First-principles data

rev-vdW-DF2 gives solid Li2(C10H18N3)2 (C10H18N3 has SMILES CN(C)Cc1ccc(CN(C)C)[n-]1) (P21/c molecular crystal with 4 formula units in the primitive unit cell) a mean Li-N bond length of 2.092 Å, a mean bridged Li-Li distance of 2.574 Å, a shortest intermolecular C-H contact of 2.76 Å, a shortest intermolecular H-H contact of 2.21 Å, a shortest intermolecular C-C contact of 3.46 Å and a shortest intermolecular C-Li contact of 4.09 Å.